DFT results

Compound  Symmetry  expt.  Method  Calculated widest DOS gap near the Fermi level EF [eV]  Calculated electronic gap between occupied and empty levels [eV]
ordered Mg₀.₅Hg₀.₂₅Zn₀.₂₅S  P3m1  -  GGA-PBEsol  1.106  1.106
InPO₄  I4₁/amd  InPO4 (orthorhombic, Cmcm): band gap = 4.5 eV  r²SCAN  3.975  3.975